First-principles data

organosilicate glass (SiCOH) with one methyl group to three Si (modelled as Si30C10O55H30), reaction Si-O + CH3OH → Si-OCH3 + H-O of one molecule with one Si-O bond, at one 1.63 Å bond picked for a low transition state, with the attacked Si bonded to 4 O, and the leaving O to 2 Si at an angle of 126° to the bond | r²SCAN+rVV10 (remark: barely checked against measurements; the glass is a bond-switching model; probably about 0.2 eV too low, to judge by coupled cluster on molecules) | reaction barrier measured from the free molecule and the empty glass 0.25 eV | transition-state energy above the molecule's lowest state beside the bond 0.85 eV
amorphous CaMgSi2O6, reaction Ca-O + H2 → Ca-H + H-O of one molecule with one Ca-O bond, at one 2.47 Å bond picked as typical, with the attacked Ca bonded to 5 O, and the leaving O to 1 Si, 2 Mg and 1 Ca at angles of 92°, 97° and 117° to the bond | PBE0-D3(BJ) on r²SCAN+rVV10 geometries (remark: barely checked against measurements; a learned potential made the glass; other bonds change too; probably about 0.2 eV too low, to judge by coupled cluster on molecules; the search is unsure in glasses with a metal; includes a lasting rearrangement of the glass) | reaction barrier measured from the free molecule and the empty glass 2.61 eV
non-crystalline TiO2, reaction Ti-O + CH3OH → Ti-OCH3 + H-O of one molecule with one Ti-O bond, one scissile bond of 1.84 Å selected for a low-lying transition state, with 6 O around the target Ti and 2 Ti around the leaving O, whose other bond is at 101° to it | r²SCAN+rVV10 (remark: barely checked against measurements; a learned potential made the glass; other bonds change too; probably about 0.2 eV too low, to judge by coupled cluster on molecules; the search is unsure in glasses with a metal; includes a lasting rearrangement of the glass) | reaction barrier measured from the free molecule and the empty glass 0.18 eV
hydrogenated amorphous silicon carbide (a-SiC:H, 42 at.% H, Si40C44H60 cell), reaction Si-H + CH3OH → Si-OCH3 + H2 of one molecule with one Si-H bond, one representative 1.49 Å bond, attacked Si coordinated by 1 H and 3 C, leaving H by 1 Si | rev-vdW-DF2 on r²SCAN+rVV10 geometries (remark: barely checked against measurements; the glass is a bond-switching model; probably about 0.2 eV too low, to judge by coupled cluster on molecules) | reaction barrier measured from the free molecule and the empty glass 2.52 eV | transition-state energy above the molecule's lowest state beside the bond 1.79 eV
germanium (100)-(2×1) with a single fluorine on each dimer atom, etch step (*Ge)GeF3 + Br(g) → *Ge• + GeBrF3(g) (Br• breaking the last Ge-Ge back bond; once the site has reacted with 2 F2), cell area 1.28 nm² | HSE06-D3(BJ)//r²SCAN+rVV10 (remark: this method missed its lab check on barriers; a barrierless path may exist; any barrier to the etchant's arrival is left out; its electronic state is in doubt; semilocal DFT tends to lower or remove radicals' barriers; the saddle covers only a later part of the step; without the halogen atom's spin-orbit coupling) | transition state energy with respect to the separated reactants -1.21 eV
amorphous HfSiO4, reaction Hf-O + HBr → Hf-Br + H-O of one molecule with one Hf-O bond, at one 1.99 Å bond picked for a low transition state, with the attacked Hf bonded to 5 O, and the leaving O to 1 Si and 1 Hf at an angle of 109° to the bond | rev-vdW-DF2 on r²SCAN+rVV10 geometries (remark: barely checked against measurements; a learned potential made the glass; probably about 0.2 eV too low, to judge by coupled cluster on molecules; the search is unsure in glasses with a metal; the attacked bond doesn't fully break) | reaction barrier measured from the free molecule and the empty glass -0.07 eV | transition-state energy above the molecule's lowest state beside the bond 0.34 eV
amorphous GeSe, reaction Ge-Se + H2 → Ge-H + H-Se of one molecule with one Ge-Se bond, at one 2.4 Å bond picked for a low product, with the attacked Ge bonded to 4 Se, and the leaving Se to 2 Ge at an angle of 94° to the bond | r²SCAN on r²SCAN+rVV10 geometries (remark: barely checked against measurements; a learned potential made the glass; probably about 0.2 eV too low, to judge by coupled cluster on molecules) | reaction barrier measured from the free molecule and the empty glass 1.88 eV | transition-state energy above the molecule's lowest state beside the bond 1.61 eV
β-Si3N4(10-10) with NH2 and NH coverages of 4.5 and 4.5 nm⁻², etch step (*N)3SiF + HCl(g) → (*N)2SiClF + *NH (HCl breaking the Si-N back bond), in-plane cell area of 1.32 nm² | HSE06-D3(BJ)//r²SCAN+rVV10 (remark: r2SCAN+rVV10 missed its lab check on barriers; a higher saddle may lie on the way) | TS energy relative to isolated reactants 0.85 eV | reverse barrier 0.38 eV
amorphous SnO2, reaction Sn-O + CH3OH → Sn-OCH3 + H-O of one molecule with one Sn-O bond, at one 1.92 Å bond picked for a low transition state, with the attacked Sn bonded to 6 O, and the leaving O to 2 Sn at an angle of 140° to the bond | r²SCAN on r²SCAN+rVV10 geometries (remark: barely checked against measurements; a learned potential made the glass; other bonds change too; probably about 0.2 eV too low, to judge by coupled cluster on molecules; the search is unsure in glasses with a metal; the attacked bond doesn't fully break) | reaction barrier measured from the free molecule and the empty glass 1.66 eV
non-crystalline Hf2Si2O5N2, reaction Hf-O + NH3 → Hf-NH2 + H-O of one molecule with one Hf-O bond, local environment of one bond selected as typical: 2.33 Å long, 5 O and 2 N on the attacked Hf, 1 Si and 2 Hf on the outgoing O, whose other bonds lie at 87° and 108° to it | rev-vdW-DF2 on r²SCAN+rVV10 geometries (remark: barely checked against measurements; a learned potential made the glass; other bonds change too; probably about 0.2 eV too low, to judge by coupled cluster on molecules; the search is unsure in glasses with a metal; the attacked bond doesn't fully break) | reaction barrier measured from the free molecule and the empty glass 1.80 eV
non-crystalline AlOF, ligand transfer F* + HCOOH → HCOO* + HF, which hands HCOO to a top Al atom (originally bonded to 4 F and 2 O), cell area 1.39 nm² | RPBE//r²SCAN+rVV10 (remark: r2SCAN+rVV10 missed its lab check on barriers; a higher saddle may lie on the way; one site of one small amorphous model; the barrier may be largely the molecule's release from another site; the starting site has a lower form) | transition state energy with respect to the separated reactants 1.36 eV | activation energy of the reverse reaction, measured from an intermediate 0.21 eV
α-cristobalite SiO2(101) with 4.9 × 10¹⁴ NH2 cm⁻², etch step (*O)3Si(NH2) + HCl(g) → (*O)3SiCl + NH3(g) (HCl replacing NH2), in-plane cell area of 1.63 nm² | rev-vdW-DF2//r²SCAN+rVV10 (remark: r2SCAN+rVV10 missed its lab check on barriers; a higher saddle may lie on the way; a lower path may exist; the saddle covers only a later part of the step; the surface is metastable, as it has a lower form) | TS energy relative to isolated reactants 0.54 eV
a-SiOC (9 at.% C, H-free, Si42C10O64 supercell), reaction Si-O + HBr → Si-Br + H-O of one molecule with one Si-O bond, attack on Si bonded to 4 O, cleaving one typical 1.63 Å bond to O that bridges 2 Si at 134° | r²SCAN on r²SCAN+rVV10 geometries (remark: barely checked against measurements; the glass is a bond-switching model; probably about 0.2 eV too low, to judge by coupled cluster on molecules; the attacked bond doesn't fully break) | reaction barrier measured from the free molecule and the empty glass 2.27 eV | transition-state energy above the molecule's lowest state beside the bond 2.33 eV
bare NiO(100), ligand transfer O* + SOCl2 → O-SOCl* + Cl*, which hands Cl to a top Ni atom (originally bonded to 5 O), 1.38 nm² cell | r²SCAN+rVV10 (remark: not checked against measurements; a higher saddle may lie on the way; the saddle covers only a later part of the step; the saddle may be that of another motion) | transition state energy with respect to the separated reactants -1.33 eV
non-crystalline La2Si2O7, reaction Si-O + NH3 → Si-NH2 + H-O of one molecule with one Si-O bond, scission of one typical 1.71 Å bond, first shell of attacked Si: 4 O, of departing O: 2 Si + 1 La, O-centered angles involving this bond 88° and 127° | r²SCAN on r²SCAN+rVV10 geometries (remark: barely checked against measurements; a learned potential made the glass; other bonds change too; probably about 0.2 eV too low, to judge by coupled cluster on molecules; the search is unsure in glasses with a metal; the highest of 2 saddles; includes a lasting rearrangement of the glass; a higher saddle may lie on the way) | reaction barrier measured from the free molecule and the empty glass 2.32 eV
H-containing amorphous SiOCN (11 at.% H, simulated as Si40O40N18C10H14), reaction Si-O + HBr → Si-Br + H-O of one molecule with one Si-O bond, for one representative 1.64 Å Si–O bond, attacked Si coordinated by 2 O and 2 C, leaving O by 2 Si, Si–O–Si angle 120° | r²SCAN+rVV10 (remark: barely checked against measurements; the glass is a bond-switching model; probably about 0.2 eV too low, to judge by coupled cluster on molecules; a higher saddle may lie on the way) | reaction barrier measured from the free molecule and the empty glass 2.05 eV | transition-state energy above the molecule's lowest state beside the bond 1.17 eV
non-crystalline SiCN hydrogenated to 21 at.% H (cell formula Si46N32C26H28), reaction Si-C + H2 → Si-H + H-C of one molecule with one Si-C bond, on average for 3 bonds taken as representative | rev-vdW-DF2 on r²SCAN+rVV10 geometries (remark: barely checked against measurements; the glass is a bond-switching model; this glass's gap and easiest reactions may be those of defects; probably about 0.2 eV too low, to judge by coupled cluster on molecules) | reaction barrier measured from the free molecule and the empty glass 2.74 eV | transition-state energy above the molecule's lowest state beside the bond 2.65 eV
Si(111) with one H on each top Si atom, etch step (*Si)GeCl3 + Cl(g) → *Si• + GeCl4(g) (Cl• breaking the last Ge-Si back bond, from the Ge side), cell area 1.15 nm² | RPBE//r²SCAN+rVV10 (remark: r2SCAN+rVV10 missed its lab check on barriers; semilocal DFT tends to lower or remove radicals' barriers; without the halogen atom's spin-orbit coupling) | transition state energy with respect to the separated reactants 0.12 eV
non-crystalline LaAlO3, reaction Al-O + CH3OH → Al-OCH3 + H-O of one molecule with one Al-O bond, one site chosen for a low-lying TS, bond length 1.72 Å, attacked Al neighbors: 4 O, leaving O neighbors: 1 Al + 2 La, angles to the bond: 103°, 143° | rev-vdW-DF2 on r²SCAN+rVV10 geometries (remark: barely checked against measurements; a learned potential made the glass; other bonds change too; probably about 0.2 eV too low, to judge by coupled cluster on molecules; the search is unsure in glasses with a metal; the attacked bond doesn't fully break; a higher saddle may lie on the way) | reaction barrier measured from the free molecule and the empty glass 0.86 eV
H/InN(0001), with the reaction site excluded from the H coverage, reaction SiH2(g) + NH2* → NH(SiH3)* (insertion in a surface bond) at a surface In atom, θ(H) = 3/4, H adsorbed on a neighbouring In atom, in-plane cell area 1.30 nm² | rev-vdW-DF2//r²SCAN+rVV10 (remark: not checked against measurements; a higher saddle may lie on the way; a structure isn't fully relaxed; the surface rearranged as it relaxed) | E_TS relative to separated reactants -0.37 eV
a-Si:H supercell of composition H12Si108 (hydrogen atomic fraction 10%), reaction Si-Si + HCl → Si-Cl + H-Si of one molecule with one Si-Si bond, minimum over the sampled bonds of this type | r²SCAN+rVV10 (remark: barely checked against measurements; a learned potential made the glass; some cells of the glass have a lower form; probably about 0.2 eV too low, to judge by coupled cluster on molecules; the molecule may have easier ways to react; the attacked bond doesn't fully break) | reaction barrier measured from the free molecule and the empty glass -0.06 eV
F-terminated β-Ga2O3(010) (11.6 F/nm²), ligand transfer F* + Al(CH3)3 → CH3* + AlF(CH3)2, which hands CH3 to a top Ga atom (originally bonded to 3 F and 2 O), cell area 1.37 nm² | r²SCAN+rVV10 (remark: this method missed its lab check on barriers; a bond has opened before the start, over an unknown barrier; the saddle may be that of another motion; the surface is metastable, as it has a lower form) | transition state energy with respect to the separated reactants -2.18 eV | E_TS − E_products(ads) 0.75 eV
non-crystalline Al3O3N, reaction Al-N + NH3 → Al-NH2 + H-N of one molecule with one Al-N bond, local environment of one typical 1.91 Å bond: 1 O and 3 N around the attacked Al, 4 Al around the leaving N, whose remaining bonds make 87°, 113° and 114° with that bond | rev-vdW-DF2 on r²SCAN+rVV10 geometries (remark: barely checked against measurements; a learned potential made the glass; other bonds change too; probably about 0.2 eV too low, to judge by coupled cluster on molecules; the search is unsure in glasses with a metal; the attacked bond doesn't fully break) | reaction barrier measured from the free molecule and the empty glass 3.54 eV
non-crystalline TiSi2O6, reaction Si-O + H2O → Si-OH + H-O of one molecule with one Si-O bond, attack at Si 4-fold coordinated by O, leaving O linked to 1 Si and 1 Ti with a 140° bond angle, one 1.64 Å bond chosen for low product energy | PBE0-D3(BJ) on r²SCAN+rVV10 geometries (remark: barely checked against measurements; a learned potential made the glass; probably about 0.2 eV too low, to judge by coupled cluster on molecules; the search is unsure in glasses with a metal) | reaction barrier measured from the free molecule and the empty glass 0.15 eV
amorphous porous organosilicate (SiCOH) with a 2:3 molar ratio of methyl groups to silicon (Si27C18O45H54 structural model), reaction Si-CH3 + H2S → Si-SH + CH4 of one molecule with one Si-CH3 bond, at one 1.84 Å bond picked as typical, with the attacked Si bonded to O at 1.62, O at 1.62, O at 1.64 and C at 1.84 Å, and the leaving C to H at 1.09, H at 1.09, H at 1.10 and Si at 1.84 Å at angles of 111°, 111° and 111° to the bond | PBE0-D3(BJ) on r²SCAN+rVV10 geometries (remark: barely checked against measurements; the glass is a bond-switching model; probably about 0.2 eV too low, to judge by coupled cluster on molecules) | reaction barrier measured from the free molecule and the empty glass 2.27 eV | transition-state energy above the molecule's lowest state beside the bond 2.63 eV
non-crystalline SrTiO3, reaction Ti-O + H2 → Ti-H + H-O of one molecule with one Ti-O bond, on average for 3 bonds taken as representative | r²SCAN on r²SCAN+rVV10 geometries (remark: barely checked against measurements; a learned potential made the glass; probably about 0.2 eV too low, to judge by coupled cluster on molecules; the search is unsure in glasses with a metal; reducing the cations instead may be far more favourable; at some sites the attacked bond doesn't fully break) | reaction barrier measured from the free molecule and the empty glass 1.83 eV
non-crystalline WO3, reaction W-O + HCl → W-Cl + H-O of one molecule with one W-O bond, minimum over the sampled bonds of this type | r²SCAN on r²SCAN+rVV10 geometries (remark: barely checked against measurements; a learned potential made the glass; its cells are open ones, with large voids; probably about 0.2 eV too low, to judge by coupled cluster on molecules; the search is unsure in glasses with a metal; the molecule may have easier ways to react; the attacked bond doesn't fully break) | reaction barrier measured from the free molecule and the empty glass 0.02 eV
non-crystalline Zr2Al2O7, reaction Al-O + H2 → Al-H + H-O of one molecule with one Al-O bond, one site selected for a low-lying product, d(Al–O) = 1.81 Å, attacked Al with 5 O neighbors, leaving O with 2 Al and 1 Zr, ∠ at O = 104° and 136° from this bond | PBE0-D3(BJ) on r²SCAN+rVV10 geometries (remark: barely checked against measurements; a learned potential made the glass; probably about 0.2 eV too low, to judge by coupled cluster on molecules; the search is unsure in glasses with a metal; the attacked bond doesn't fully break) | reaction barrier measured from the free molecule and the empty glass 1.61 eV | transition-state energy above the molecule's lowest state beside the bond 0.82 eV
H-containing amorphous SiBCN (8 at.% H, simulated as Si28B24N54C8H10), reaction B-N + CH3OH → B-OCH3 + H-N of one molecule with one B-N bond, for cleavage of one 1.46 Å bond selected for a low saddle-point energy, between the attacked B (bonded to 2 N, 1 C) and the leaving N (bonded to 1 B, 2 Si, at 109° and 114° to the bond) | r²SCAN on r²SCAN+rVV10 geometries (remark: barely checked against measurements; the glass is a bond-switching model; this glass's gap and easiest reactions may be those of defects; probably about 0.2 eV too low, to judge by coupled cluster on molecules; the attacked bond doesn't fully break) | reaction barrier measured from the free molecule and the empty glass 0.46 eV | transition-state energy above the molecule's lowest state beside the bond 0.73 eV
otherwise clean (10-10)-oriented AlN surface, reaction Mg(C5H5)2(g) + NH2* → NH(MgC5H5)* + C5H6(g) (exchange with a surface group; the two bonds swap partners) at a surface Al atom, neighbouring N site occupied by H, cell area 1.23 nm² | RPBE//r²SCAN+rVV10 (remark: not checked against measurements; a higher saddle may lie on the way; a lower path may exist; crowded by its periodic images) | E_TS relative to separated reactants 1.24 eV | barrier for the back reaction of the adsorbed products 0.08 eV
organosilicate glass (SiCOH) with one methyl group to each Si (modelled as Si22C22O33H66), reaction Si-CH3 + HBr → Si-Br + CH4 of one molecule with one Si-CH3 bond, mean over 3 typical bonds | PBE0-D3(BJ) on r²SCAN+rVV10 geometries (remark: barely checked against measurements; the glass is a bond-switching model; probably about 0.2 eV too low, to judge by coupled cluster on molecules) | reaction barrier measured from the free molecule and the empty glass 1.58 eV | transition-state energy above the molecule's lowest state beside the bond 1.83 eV
non-crystalline Na2Si2O5, reaction Na-O + H2 → Na-H + H-O of one molecule with one Na-O bond, on average for 2 bonds taken as representative | PBE0-D3(BJ) on r²SCAN+rVV10 geometries (remark: barely checked against measurements; a learned potential made the glass; probably about 0.2 eV too low, to judge by coupled cluster on molecules; the search is unsure in glasses with a metal; many such bonds gave no path; at some sites the attacked bond doesn't fully break; at some sites it includes a lasting rearrangement of the glass) | reaction barrier measured from the free molecule and the empty glass 1.65 eV